With HSE06 ΔSCF on r2SCAN+rVV10 geometries, we obtain for a surface In atom (bonded to 5 O; 4.1 Å below the adsorbate-free surface's top heavy atom; one of 2 alike) beside the adsorbed product of the step O-H* + O-Mg(C5H5)* → (O)2Mg* + CpH (earlier: MgCp2 binds at O-H and loses Cp as CpH) on amorphous InGaZnO4 with 6.9 OH groups/nm² (surface coverage 0.86 nm⁻²) (remark: its lab check passed, but had no case like this; one small patch, and a learned potential made the glass; the surface is metastable, as it has a lower form; the product may have lower forms) an In 3d5/2 core-level shift with respect to the substrate line of -0.02 eV.